Calculated properties

r2SCAN meta-GGA predicts that TiEuSiO₅ (space group C2/c, #15) has an electron density-of-states effective mass of 3.3 m0, a conduction band effective density of states N_c at 300 K of 1.5e+20 cm⁻³, a gap to the next-higher conduction band in the same spin channel of 0.00 eV, an absolute energy difference between the majority- and minority-spin conduction band edges of 0.29 eV, a hole mass of 23 m0 and a hole density-of-states effective mass of 15 m0.
r2SCAN meta-GGA gives ScZrNi (space group Pnma) a volume per atom of 19 A^3/atom.
r2SCAN+U gives PdFeBi₂O₆ (space group P2₁/c, #14) an effective mass of electrons along the crystallographic b axis of 0.86 m0, a m_e* along a of 1.1 m0 and an effective electron mass along c* of 5.3 m0.
r2SCAN meta-GGA predicts that Ga₃Au₂Sr (space group C2/m, #12) has a bare intraband plasma frequency ħω_p of 4.82 eV, a minimum Drude plasma frequency over polarization directions of 3.63 eV, an energy of the lowest plasmon mode of 12.76 eV, a plasmonic quality factor −ε_1/ε_2 at 633 nm of 0.65, a solar-weighted absorptance of an optically thick sample of 32 % and a visible light transmission (VLT) through a 10 nm film of 29 %.
r2SCAN meta-GGA predicts that Mg4Pd2CuAg (space group R-3m) has a 4d-projected electron count per Pd site in the occupied bands of 9.7, an occupied Pd 4d band centre relative to E_F of -3.14 eV, a 3d-projected electron count per Cu site in the occupied bands of 9.9, an occupied Cu 3d band centre relative to E_F of -3.02 eV, a 4d-projected electron count per Ag site in the occupied bands of 9.9 and an occupied Ag 4d band centre relative to E_F of -5.55 eV.
r2SCAN meta-GGA gives SnIn₂Pd₂RhY₃ (space group Amm2, #38) an average QTAIM atomic volume of Y of 15.8 Å^3, an average QTAIM atomic volume of Rh of 22.3 Å^3, an average QTAIM atomic volume of Pd of 26.4 Å^3, an average QTAIM atomic volume of In of 23.4 Å^3 and an average QTAIM atomic volume of Sn of 24.5 Å^3.
r2SCAN meta-GGA predicts that Al₂BaSb₂O₇ (space group R32, #155) has an electron density-of-states effective mass of 3.4 m0, a conduction band effective density of states N_c at 300 K of 1.6e+20 cm⁻³, a CB1–CB2 separation of 1.21 eV, a hole mass of 2.3 m0, a hole density-of-states effective mass of 2.4 m0 and an effective valence band density of states (300 K) of 9.2e+19 cm⁻³.
r2SCAN+rVV10 gives K2RhBr5 (space group Cmcm) an effective mass of electrons along the crystallographic c axis of 0.38 m0, an effective mass of electrons along the crystallographic b axis of 4.6 m0 and a m_e* along a of 4.7 m0.